[HSE06+D3] K2EuGeSe5 (P21/c, #14): m_spin(Eu) = 6.91 Bohr magnetons
[r2SCANh] rhombohedral LiNbO3 (R3c, #161): unit-cell parameter a = 5.124 Å, unit-cell edge length c = 13.841 Å [lab value: a = 5.15, c = 13.863 Å (ferroelectric, single crystal, 298 K)]